[r²SCAN] Nd2Ni2Sn (013) (No. 71), non-spin-polarized: work function φ = 3.37 eV
[r²SCAN] CaPd9Hg2 (No. 69): heat of formation = -0.28 eV per atom
[r²SCAN] Ag8InAl6MoF32 (P-1), (001) surface: specific surface energy = 0.37 J/m²
[r²SCAN] Li2HfAl (111) (No. 216): specific surface energy = 0.86 J/m²
[r²SCAN] CaLu2ZrS6 (No. 12): calculated density = 4.51 g/cm3, E_hull (compound itself excluded from the hull) = 0 meV/atom, atomization energy per atom = 5.62 eV per atom
[r2SCAN+rVV10] GaGeSe4 (101) (No. 121) (remark: perhaps lowered by a distortion): specific surface energy = 0.25 J/m²
[r2SCAN+rVV10] Ti2TaFe6AlSi2 (Immm): calculated density = 8.25 g/cm3, E_hull (compound itself excluded from the hull) = 29 meV/atom, atomization energy per atom = 5.53 eV per atom
[r²SCAN] Pt6PbSn (No. 225): weighted surface energy of the Wulff shape = 1.29 J/m², equilibrium crystal shape (ECS) flatness = 1, elongation ratio of the Wulff shape = 1, Wulff shape sphericity Ψ = 0.95, nanoparticle formation energy (size 5 nm) = -0.078 eV per atom